Calculated properties

| Crystal | Space group | Functional | Result |
|---|---|---|---|
| LiScGeO4 | Pnma, no. 62 | r²SCAN+U | mass per unit volume 3.95 g cm⁻³; formation energy with respect to competing phases 5 meV per atom |
| LiSn3Se4 | I4/mmm, no. 139 | r²SCAN+rVV10 | mass per unit volume 5.75 g cm⁻³; formation energy with respect to competing phases 29 meV per atom; crystal binding energy relative to isolated atoms 3.48 eV atom⁻¹; D(EF) 0.33 per eV per atom |
| Mn2TaSe6 | C2/m, no. 12 | r²SCAN+U | mass per unit volume 6.07 g cm⁻³; formation energy with respect to competing phases 98 meV per atom; D(EF) 0.31 per eV per atom |
| silicon monoselenide (SiSe) | Cmc2_1, no. 36 | optB86b-vdW | mass per unit volume 3.66 g cm⁻³; formation energy with respect to competing phases 37 meV per atom |